Crystal; Symmetry; Method; Remark; Bulk modulus [GPa]
TiNb3W2Al2; I4mm; PET-OMAD-S (machine-learned potential); -; 165
InPdCuLa; No. 160; PBEsol; -; 73
AlBN2; No. 31; PBEsol; -; 258
Ti4Zr4Si3Ge; No. 107; PET-OMAD-S (machine-learned potential); -; 122
Sn2AlIn; No. 123; BEEF-vdW; -; 34
Ga4CuNi2; No. 139; HSE06; -; 130
Sc3Cd3As3Se2S; No. 8; PBEsol; doubtful: it relaxed to a cell whose proportions differ from the given one's by over 8%; 56
Zn3S2Te; No. 44; Stillinger-Weber (force field); -; 88
BiSb3Se6; No. 8; PET-OMAD-S+D3(BJ) (machine-learned potential); -; 44
MoV; Pm-3m; LDA; -; 255
Ge3SSeTe; No. 8; PBEsol; -; 46
Hg2Cd2SeS3; No. 5; Stillinger-Weber (force field); -; 61